{"formula": "LiCdGaS3(010)", "sg": "Cm", "xc": "r2SCAN", "ionization potential [eV]": 6.51}
{"formula": "pyrite-type MgSe2(100)", "xc": "r2SCAN", "ionization potential [eV]": 5.67}
{"formula": "K3SbS4", "sg": "I-43m", "case": "(110) surface", "xc": "r²SCAN+rVV10", "ionization potential [eV]": 4.21}
{"formula": "CaSc2Te4(001)", "sg": "C2/m", "xc": "r²SCAN+rVV10", "ionization potential [eV]": 5.76}
{"formula": "CaCdSe2(001)", "sg": "P4/nmm", "xc": "r2SCAN", "ionization potential [eV]": 6.04}
{"formula": "GeAsN3(20-1)", "sg": "P21", "xc": "r2SCAN", "ionization potential [eV]": 5.19}
{"formula": "Zn2In2O5(11-20)", "sg": "R3m", "xc": "r2SCAN", "ionization potential [eV]": 5.86}
{"formula": "γ-P3N5(100)", "xc": "r2SCAN", "ionization potential [eV]": 7.58}
{"formula": "YBiTe(001)", "sg": "Pnma", "xc": "r²SCAN+rVV10", "ionization potential [eV]": 4.41}
{"formula": "AgOF", "sg": "P21/c", "case": "(100) surface", "xc": "r2SCAN", "ionization potential [eV]": 8.34}
{"formula": "Li2EuGeSe4(100)", "sg": "I-42m", "xc": "r2SCAN", "ionization potential [eV]": 4.65}
{"formula": "Mg3In2Se6(0001)", "sg": "P-3m1", "xc": "r2SCAN", "ionization potential [eV]": 5.46}